DFT results

r2SCAN gives WMn2Si (No. 225) a formation energy of -0.14 eV per atom.
PBEsol gives Mg2ZnIn2Se6 (No. 1) a transverse speed of sound in a polycrystal of 1.840 km/s, an elastic Debye temperature of 204.8 K and a hole mass (harmonic mean over directions) of 0.378 m_e.
r2SCAN gives Mg2TaN3 (No. 36) a formation energy of -1.27 eV per atom.
r2SCAN gives TiAuGa (F-43m) (on the lattice of HfAuGa) a mean distance to the nearest neighbour of 2.695 Å and a mean distance from the Ti site to its 4 nearest neighbours of 2.695 Å.
r2SCAN predicts that LaY2Ga (No. 25) (remark: doubtful: it relaxed to a cell whose proportions differ from the given one's by over 8%) has a bulk modulus of 43 GPa.
r2SCAN0+SOC gives SbRhF6 (No. 148) a volume of 14.9 Å³ per atom.
r2SCAN gives BaInSiH (No. 156) (lattice fixed to that of BaInGeH) a calculated band gap of 0.81 eV.
PBEsol gives Mg4GeSe5 (I4/m) (+1.5% biaxial strain in the (001) plane) a calculated smallest direct gap of 1.351 eV.
r2SCAN predicts that plumbous oxide (PbO) (No. 87) has a density of 7.768 g/cm³, a mean distance to the nearest neighbour of 2.222 Å, a lattice constant a of 10.47 Å, a lattice constant c of 3.484 Å and a mean distance from the Pb site to its 4 nearest neighbours of 2.531 Å. As measured, PbO (red, tetragonal (litharge), P4/nmm) has a density of 9.35 g/cm³ (303 K, X-ray).
PBEsol+DMFT gives TaMn2S6 (C2/m) a largest lasting moment of a d shell in the paramagnet of 2.685 μB and a largest instantaneous moment of a d shell of 3.012 μB.
mBEEF gives RbRaF6 (No. 200) (under uniaxial strain of +2% in the [001] direction) a density of states within about 0.2 eV of the Fermi level of 1.399 states/eV per atom.
r2SCAN gives Co3PtSi8 (No. 221) (remark: doubtful) an energy of mixing from CoSi2 and PtSi2 in the Fm-3m structure of 0.988 meV/atom.
PBEsol gives antiperovskite Sc3AlC a volume of 17.8 Å³ per atom.
PET-OMAD-S (machine-learned potential) predicts that Sc6Ga2O (No. 225) has a longitudinal speed of sound in a polycrystal of 5.801 km/s, a transverse speed of sound in a polycrystal of 3.344 km/s and an elastic Debye temperature of 421.5 K.
PET-OMat-S (machine-learned potential) gives NiPd4Al5 (No. 123) an elastic constant C44 of 84.00 GPa, a Poisson's ratio (Hill average) of 0.342, a longitudinal speed of sound in a polycrystal of 5.504 km/s, a transverse speed of sound in a polycrystal of 2.700 km/s and an elastic Debye temperature of 374.0 K.
MS-B86bl predicts that GeSi3O8 (No. 47) has a formation energy of -2.25 eV per atom.
rVV10+SOC predicts that Pb2NiF6 (No. 147) (lattice fixed to that of Sn2NiF6) has a largest spin moment on one atom of 1.670 μB and a largest orbital moment on one atom, in size of 0.147 μB.
PBEsol predicts that PoGa2S4 (No. 87) (remark: without LO-TO splitting) has a highest zone-center phonon of 393 cm⁻¹.
HSE06 predicts that ZrV2Al2 (No. 127) has a density of states within about 0.2 eV of the Fermi level of 0.635 states/eV per atom.
r2SCAN+rVV10 gives NbReMo2Se8 (No. 25) (-1.5% equibiaxial strain in (010)) a volume of 20.1 Å³ per atom.
HSE06 gives Hf2Ga (I4/mmm) (remark: doubtful: it includes the strain energy of another functional's geometry) a formation energy of -0.37 eV per atom.
HSE06 predicts that LaZnAs (No. 194) has a bulk modulus of 74 GPa.
G0W0+BSE gives CaCdV2O7 (C2) a binding energy of the lowest direct exciton of 1.755 eV, an energy of the lowest bright exciton of 3.751 eV and a refractive index at 589 nm with excitons of 2.001.
EAM (force field) predicts that Pt5Ag3 (No. 166) (remark: without LO-TO splitting) has a highest zone-center phonon of 229 cm⁻¹.